clean tungsten (110) surface, reaction Mo(MeCp)(CO)2(NO) → O* + C8H7MoNO2* (Mo(MeCp)(CO)2(NO) = dicarbonyl(methylcyclopentadienyl)(nitrosyl)molybdenum) at a full inhibitor layer of acetic acid (bound by AcOH → C2H3O2* + ½ H2; 7.4 per nm²), less one molecule per cell,, lateral cell area 1.48 nm², under 10 Pa of gas by transition-state theory on optB88-vdW//r2SCAN+rVV10 (remark: not checked against measurements; a product has no bond to the surface, and might desorb; its electronic state is in doubt; with estimated vibrations) => lg(k$_{rev}$/s⁻¹), T = 250 °C -11.6
bare Ru(0001), reaction HfI4 → HfI3* + I* at a full inhibitor layer of acetylacetone (enol) (bound by Hacac → C5H7O2* + ½ H2; 2.5 per nm²), less one molecule per cell,, 1.57 nm² cell, gas at 10 Pa by transition-state theory on r2SCAN+rVV10 (remark: not checked against measurements; from a constrained structure, not a true saddle; the inhibitors move aside, over an unknown barrier; with estimated vibrations) => lg(k$_{rev}$/s⁻¹), T = 250 °C 12.0, log10 of the reaction probability at 250 °C 0.0
clean (100)-oriented TiN surface, reaction Mo(C6H6)2 → C12H11Mo* + H* (by C-H scission, on the surface's metal atoms), lateral cell area 1.16 nm², under 10 Pa of gas by transition-state theory on optB88-vdW//r2SCAN+rVV10 (remark: r2SCAN+rVV10 missed its lab check on sticking probabilities; a structure isn't fully relaxed) => lg(k$_{rev}$/s⁻¹), T = 250 °C -13.4, log10 of the reaction probability at 250 °C -6.4
bare Mo(110), reaction Mo(CO)6 → Mo(CO)5* + CO* at a full inhibitor layer of butanethiol (bound by BuSH → C4H9S* + ½ H2; 5.9 per nm²), 1.54 nm² cell, gas at 10 Pa by transition-state theory on r2SCAN+rVV10 (remark: not checked against measurements; a higher saddle may lie on the way; from a constrained structure, not a true saddle; other bonds change too; the inhibitors move aside, over an unknown barrier; the top may be a constrained point on the way into the layer; with estimated vibrations) => lg(k$_{rev}$/s⁻¹), T = 250 °C -9.8